DFT results

| crystal | case | theory | remark | result |
|---|---|---|---|---|
| Si(100)-(2×1), with one H on each dimer atom | reaction butanal → C4H8O(H)* (in which the surface's Si-H bond parts, with what it took from the surface in brackets), 1.18 nm² cell | optB88-vdW//r²SCAN+rVV10 | r2SCAN+rVV10 missed its lab check on barriers | transition-state energy relative to the adsorbed state 1.20 eV; ETS relative to the separated reactants 0.74 eV |
| hydroxylated α-cristobalite SiO2(101) surface with a single-silanol density of 4.9 OH/nm² | etch step (*O)3SiH + H2O(g) → (*O)2SiH(OH) + *OH (H2O breaking the Si-O back bond), 1.63 nm² surface cell | RPBE//r²SCAN+rVV10 | r2SCAN+rVV10 missed its lab check on barriers | intrinsic barrier from the adsorbed state 1.90 eV; transition state energy with respect to the separated reactants 1.54 eV; activation energy of the reverse reaction 0.51 eV |